Crystal, Symmetry, System, Method, Remark, Result
amorphous In-Zn oxide (In:Zn = 1:2), -, "O atom (bonded to 1 In and 2 Zn; 3.86 Å from the defect) at interstitial H (charge -1; as a hydroxyl; nearest metals Zn at 2.3 Å, In at 2.4 Å, Zn at 2.5 Å, Zn at 2.6 Å and In at 3.1 Å)", HSE06 on r²SCAN geometries, "such values missed their lab check; a learned potential made the glass; it may ionize in a larger cell; metals trap two of the electrons, and in HSE06 such forms are almost never as stable as charge +1; includes a lasting rearrangement of the glass", ¹⁷O quadrupolar coupling constant C_Q 4.33 MHz
2H-MoTe2 (P63/mmc) with Ta on 4.17% of the Mo sites (5.4×10²⁰ cm⁻³), -, "bulk layered crystal, periodic array of neutral dopants, at the undoped r2SCAN+rVV10 lattice, no spin-orbit coupling", TASK on r²SCAN+rVV10 geometries, not checked against measurements, "change in VBM energy due to doping, with the host atom cores as reference 0.048 eV; spectral weight retained by the valence band edge 96 %; Ta share of the VB edge 2.7 %; CBM energy of the doped crystal relative to the pristine CBM, after alignment at the host cores 0.024 eV; CBM spectral weight 97 %; CBM weight on Ta 0.6 %"
dissociation of cyclo[CCHCHCHCH]* into cyclo[CCCHCHCH]* and H* on Sc/Si-terminated ScSi(010) (c < a < b setting), -, -, r²SCAN+rVV10//rev-vdW-DF2, not checked against measurements, ΔE_rxn (species adsorbed separately) 0.09 eV
reaction of the OH⁻ anion with GaCl₂(H₂O)–SbH₂ (model compound for GaSb) that cleaves the Ga–Sb linkage in water, -, "3 further explicit waters, etchant at 1 mol/L, hydrolysis", ωB97M-V/C-PCM//B3LYP-D4, this method missed its lab check; includes the metal's uptake of water; the metal may hold too few waters, "free energy of the pre-reaction complex with respect to the isolated reactants at 25 °C -78.5 kJ mol⁻¹; ΔG(TS1) vs. separated reactants (Ga-O forms, Ga-Sb breaks, 25 °C) 9.7 kJ mol⁻¹; ΔG_INT relative to infinitely separated reactants (bond cleaved, no new group besides water bound to the metal), 25 °C -2.4 kJ mol⁻¹; G_rel of the 2nd TS (H transfer, 25 °C, reference: reactants at infinite separation) 3.4 kJ mol⁻¹; G(product complex) − G(separated reactants) at 25 °C -62.2 kJ mol⁻¹"
amorphous TeO2, -, "reaction Te-O + H2O → Te-OH + H-O of one molecule with one Te-O bond, at one 1.86 Å bond picked as typical, with the attacked Te bonded to 4 O, and the leaving O to 2 Te at an angle of 156° to the bond, with the molecule beside it, before it reacts", r²SCAN+rVV10, a learned potential made the glass, distance between the attacked Te and the leaving O 1.87 Å; distance between the attacked Te and the O of the molecule 3.66 Å; distance between the attacking molecule's oxygen and the transferring hydrogen 0.99 Å; interatomic distance between the departing O and the migrating H 1.68 Å
4H-SiC, P63mc, "P on Si's site next to vanadium (V, which isn't a vacancy) on Si's site, 4H polytype, charge +1, spin 1/2, on the quasi-cubic site of Si and the quasi-cubic site of Si, about C1 symmetry, nucleus: C with 3 Si at 1.87 to 1.88 Å and 1 V at 1.98 Å, 1.98 Å from the atom with the most spin", PBEsol on HSE06 geometries, -, "carbon-13 contact hyperfine coupling -15.3 MHz; dipolar part of the ¹³C hyperfine interaction, (A∥ − A_iso)/2 0.82 MHz; Voronoi spin population of the atom -0.001 electrons"
amorphous HfO₂ with 6.7 F/nm², -, "ligand transfer F* + B(CH3)3 → CH3* + BF(CH3)2, which hands CH3 to a top Hf atom (originally bonded to 5 F and 1 O), 1.19 nm² cell", RPBE//r²SCAN+rVV10, "not checked against measurements; one patch of a glass that a learned potential made; the surface is metastable, as it has a lower form", "binding energy of the reactant on the surface before reaction (negative if bound) 0.60 eV; ΔE_r from isolated reactants to desorbed products 0.76 eV; reaction energy before product desorption, relative to the separated reactants 0.91 eV; energy of the desorbed gaseous product relative to its adsorbed state -0.14 eV"
anatase TiO₂(001) without adsorbates, -, "etch step COF2(g) → COF (on 1 O and 1 Ti) + F (on 1 Ti) (COF2 breaking its C-F bond), 1.28 nm² cell", HSE06-D3(BJ)//r²SCAN+rVV10, "not checked against measurements; the surface is metastable, as it has a lower form", E(product) − E(separated reactants) -2.95 eV